Simulation summary

formula, system, theory, remark, ⁶⁷Zn C_Q [MHz]
InGaZnO₄ in a low-density amorphous state at 4.75 g/cm³, "Zn atom (bonded to 4 O; 3.88 Å from the defect) at an O vacancy holding two H (charge 0; as two H on metals; the missing O was bonded to 1 Ga and 2 Zn; nearest metals Ga at 1.8 Å, Zn at 2.0 Å, Zn at 2.8 Å, In at 2.9 Å and Ga at 3.7 Å)", HSE06 on r2SCAN geometries, such values missed their lab check; a learned potential made the glass, -19.4